We ran Meep, on r2SCAN on MnIrAl4 in Pmmm, No. 47 and found that its contrast of the mask's dense lines is 92.3 % and its mask's difference in best focus between two pitches is 8.0 nm. When Ta6Nb4O7 in I4/mmm, No. 139 is calculated with Meep, on r2SCAN, the contrast of the mask's dense lines is 94.4 % and the mask's difference in best focus between two pitches is 6.9 nm. We ran Meep, on r2SCAN on BaOs2Si2 in I4/mmm and found that its contrast of the mask's dense lines is 97.5 % and its mask's difference in best focus between two pitches is 6.0 nm. When MoReSi2 in P21, No. 4 is calculated with Meep, on r2SCAN, the contrast of the mask's dense lines is 97.8 % and the mask's difference in best focus between two pitches is 6.3 nm. We ran Meep, on r2SCAN on CaOs3B2 in P6/mmm, No. 191 and found that its contrast of the mask's dense lines is 96.0 % and its mask's difference in best focus between two pitches is 5.7 nm. When DyHg7 in I4/mmm, No. 139 is calculated with Meep, on r2SCAN, the contrast of the mask's dense lines is 95.8 % and the mask's difference in best focus between two pitches is 17.0 nm. We ran Meep, on r2SCAN on HfTa4As5 in I41md, No. 109 and found that its contrast of the mask's dense lines is 94.2 % and its mask's difference in best focus between two pitches is 5.2 nm. We ran Meep, on r2SCAN on WCo6Ga in Fm-3m, No. 225 and found that its contrast of the mask's dense lines is 93.8 % and its mask's difference in best focus between two pitches is 8.6 nm. We ran Meep, on r2SCAN on SrLaOs2Ir2Si4 in C222, No. 21 and found that its contrast of the mask's dense lines is 96.7 % and its mask's difference in best focus between two pitches is 5.4 nm. We ran Meep, on r2SCAN+rVV10 on Hg3In6P7Se2 in Imm2 and found that its contrast of the mask's dense lines is 93.7 % and its mask's difference in best focus between two pitches is 8.4 nm. When bismuth in C2/m, No. 12 is calculated with Meep, on r2SCAN, the contrast of the mask's dense lines is 93.7 % and the mask's difference in best focus between two pitches is 14.8 nm. We ran Meep, on r2SCAN on BaRu4B4 in P42/n and found that its contrast of the mask's dense lines is 95.4 % and its mask's difference in best focus between two pitches is 7.7 nm. We ran Meep, on r2SCAN on Fe5Ir3 in Cmmm, No. 65 and found that its contrast of the mask's dense lines is 93.6 % and its mask's difference in best focus between two pitches is 11.5 nm. When Co6GaP2 in P-62m, No. 189 is calculated with Meep, on r2SCAN, the contrast of the mask's dense lines is 96.4 % and the mask's difference in best focus between two pitches is 6.0 nm. We ran Meep, on r2SCAN on Co3PtAl4 in P4/mmm, No. 123 and found that its contrast of the mask's dense lines is 97.6 % and its mask's difference in best focus between two pitches is 5.6 nm. When MnRuAl3 in I4mm, No. 107 is calculated with Meep, on r2SCAN, the contrast of the mask's dense lines is 95.4 % and the mask's difference in best focus between two pitches is 5.8 nm. We ran Meep, on r2SCAN on W3FeB3 in Cmcm and found that its contrast of the mask's dense lines is 95.7 % and its mask's difference in best focus between two pitches is 5.5 nm. When La2B5 in P21/c, No. 14 is calculated with Meep, on r2SCAN, the contrast of the mask's dense lines is 95.9 % and the mask's difference in best focus between two pitches is 6.4 nm. When MgAl3B8 in P6/mmm, No. 191 is calculated with Meep, on r2SCAN, the contrast of the mask's dense lines is 96.6 % and the mask's difference in best focus between two pitches is 5.3 nm. We ran Meep, on r2SCAN on HfTaC2 in I41/amd, No. 141 and found that its contrast of the mask's dense lines is 95.8 % and its mask's difference in best focus between two pitches is 6.0 nm. When ordered ReGe0.5Si0.5 in P-6m2, No. 187 is calculated with Meep, on r2SCAN, the contrast of the mask's dense lines is 96.4 % and the mask's difference in best focus between two pitches is 5.0 nm. We ran Meep, on r2SCAN on WFe2B2 in P4/mbm, No. 127 and found that its contrast of the mask's dense lines is 95.9 % and its mask's difference in best focus between two pitches is 5.9 nm. We ran Meep, on r2SCAN on Bi4As3Te in Pm and found that its contrast of the mask's dense lines is 94.1 % and its mask's difference in best focus between two pitches is 13.3 nm. When WNiB2 in C2/m, No. 12 is calculated with Meep, on r2SCAN, the contrast of the mask's dense lines is 96.0 % and the mask's difference in best focus between two pitches is 5.7 nm.